Ga₃Ce₃Ge₂O₁₀S₃ (P-62c) was studied in DFT (PBE), where its m_spin(Ce) equals 0.92 μ_B.